When O3* → O2* + O* on Ir(111) precovered with 1.9 hfac nm⁻² (1.61 nm² cell, hfac: hexafluoroacetylacetonate) is calculated with RPBE//rev-vdW-DF2 (remark: the layer rearranges into a higher form than its reference, and a lower one may exist; an adsorbed state may be short-lived; it may split as it lands; no saddle, as the path falls straight to the products; the top lies below the separated reactants or products), the peak energy of the proposed reaction pathway with respect to the adsorbed reactant is -0.25 eV.
When cyclo[CH(O)CH2CH2CHCHCH2CH2CH]_ads → cyclo[C(O)CH2CH2CHCHCH2CH2CH]_ads + H_ads at the platinum (111) surface is calculated with rev-vdW-DF2 (remark: this method missed its lab check; the barrier may be far too high, as the top wasn't joined to the reactant; no saddle, as the path falls straight to the products), the peak energy of the proposed reaction pathway with respect to the adsorbed reactant is 0.27 eV.